Within rev-vdW-DF2, monoclinic Sr3Ca3Ag4Zn2 (space group C2/m) (remark: doubtful: it includes the strain energy of another functional's geometry) is found to have a ΔH_mix relative to Ca3Ag2Zn (Cmmm) and Sr3Ag2Zn (Cmmm) of 17.21 meV per atom.